First-principles data

r2SCAN+rVV10 predicts that a free-standing (011) film of 8 cation layers cut from antipolar orthorhombic (Pbca) Hf0.5Zr0.5O2 (indexed on a 10.0 × 5.2 × 5.1 Å cell, Hf and Zr in alternate planes, with 3 H2O taken up on each face per 73 Å² cell) (remark: not checked against measurements; sensitive to the arrangement of H) has a ⟨d<sub>bond</sub>⟩ in cation layer 7 from the higher-E<sub>vac</sub> face of 2.141 Å and a ⟨d<sub>bond</sub>⟩ in cation layer 8 from the higher-E<sub>vac</sub> face of 2.096 Å. HSE gives a N–F defect pair (N<sub>O</sub>–F<sub>O</sub>) in rhombohedral LaAlO<sub>3</sub> (ground-state structure at each charge state q) (remark: rough, as the host's stress is far from linear; the supercell may bias an open shell's anisotropy; its two charges lie on unlike sites or axes; not checked against measurements) a defect level E(+1/0) − E<sub>v</sub>, hydrostatic strain with ΔV/V₀ = -1.5% of 1.871 eV, a defect level E(+1/0) − E<sub>v</sub>, hydrostatic strain with ΔV/V₀ = +1.5% of 1.883 eV, a (+1/0) charge transition level above the VBM at +2% biaxial strain in the (001) plane of 1.842 eV, a defect level E(+1/0) − E<sub>v</sub> in the most stable orientation, uniaxially stressed along [100] to -1% strain of 1.767 eV and a defect level E(+1/0) − E<sub>v</sub> in the most stable orientation, uniaxially stressed along [100] to +1% strain of 1.860 eV. HSE predicts that In-site vanadium in ordered In<sub>0.5</sub>Al<sub>0.5</sub>P (space group P-4m2) (remark: this method missed its lab check) has a highest stable charge q of 0.00 e and a lowest value of q among the stable charge states of -1 e. RPBE//r2SCAN+rVV10 gives the etch step (*N)2(*NH)Si(OH) + HF(g) + NH3(g) → (*N)2SiF(OH)···*NH2 + NH3(g) (HF adding across the Si-N back bond (to *NH), with NH3 as the proton's relay) on OH/NH-terminated β-Si<sub>3</sub>N<sub>4</sub>(0001) (6.0 OH/nm², 6.0 NH/nm²) (1.50 nm² slab model) (remark: r2SCAN+rVV10 missed its lab check on barriers; a higher saddle may lie on the way; a lower path may exist; a proton is already shared or passed in the adsorbed state; the saddle covers only a later part of the step; the surface is metastable, as it has a lower form) an activation energy E<sub>a</sub> with respect to the adsorbed reactant state of 1.62 eV and an overall activation energy (maximum energy rise from any state to any later state, desorption included) of 1.73 eV.